DFT results

| Compound | Case | Functional | Remark | Result |
|---|---|---|---|---|
| silicon dangling bond with two Si neighbors and one O neighbor, near the interface between Si(001) and SiO2 | Si side of interface 1, d = 1.3 Å | HISS | one site in one model; the same calculation in HSE06 failed its lab check | transition level above valence band of Si (+1/0) 0.40 eV |
| interstitial O near the interface of HfO2/SiO2 on Si(001) | d = 1.1 Å into a-SiO2 from interface #1, Si(001) (upper face)/SiO2, CN = 2 (to Si) for q = 0, CN = 2 (to Si) for q = -2 | r²SCAN | one site in one model; the defect moves or rebonds away from this site; not converged with the cell's size; its depth differs with its charge; the same calculation in HSE06 missed its lab check | transition level above valence band of Si (0/-2) 0.70 eV |